Calculated properties

* Ca$_{3}$ZrSi$_{2}$O$_{9}$ (P2$_{1}$/c): r²SCAN ∂E$_{g}$/∂p 23.5 meV/GPa, calculated V(dE_g/dV) -2.66 eV, calculated a$_{V}$ (lowest direct gap) -1.94 eV, bulk modulus of elasticity 113 GPa
* potassium sodium rhenium oxide (K$_{3}$NaRe$_{2}$O$_{9}$) (P6$_{3}$/mmc): r²SCAN ∂E$_{g}$/∂p 0.5 meV/GPa, calculated V(dE_g/dV) -0.02 eV, calculated a$_{V}$ (lowest direct gap) -0.02 eV, bulk modulus of elasticity 46.3 GPa